Simulation summary

Boltzmann equation in the hybrid HSE06 run on AlSiCN (#156) finished: share of the lattice thermal conductivity that is tunnelling between modes at 300 K by the Boltzmann equation in HSE06 = 0.02 %, ratio of the best direction's lattice thermal conductivity to the worst's at 300 K by the Boltzmann equation in HSE06 = 1.46, lattice thermal conductivity in its worst direction at 300 K by the Boltzmann equation in HSE06 = 240.51 W/(m K), mean width of the phonons, as a share of their frequency, at 300 K by the Boltzmann equation in HSE06 = 0.19 %, mean lattice thermal conductivity at 300 K by the Boltzmann equation in HSE06 = 313.65 W/(m K), mean lattice thermal conductivity in HSE06 at 300 K in grains of 20 nm = 30.1 W/(m K)